According to DFT-r2SCAN, a (211)-oriented surface of AuTi<sub>3</sub>H<sub>3</sub> in Pm-3n, cubic (TiH-terminated, with TiAuH beneath) has an isotropic part of the surface stress tensor (positive for tension) of 1.9 N/m.
At the DFT-r2SCAN level, a (100)-oriented surface of TiCaN<sub>2</sub> in Pmmn, orthorhombic (TiCaN2-terminated, with TiCaN2 beneath) shows an isotropic part of the surface stress tensor (positive for tension) of 2.2 N/m.
At the DFT-r2SCAN level, the (331) surface of antifluorite Mg2Ge in Fm-3m (ending in Mg over Ge) shows an isotropic part of the surface stress tensor (positive for tension) of 0.4 N/m.
At the DFT-r2SCAN level, a (010)-oriented surface of Nb<sub>2</sub>LaN<sub>3</sub> in Immm, orthorhombic (Nb2LaN3-terminated, with Nb2LaN3 beneath) shows an isotropic part of the surface stress tensor (positive for tension) of 2.1 N/m.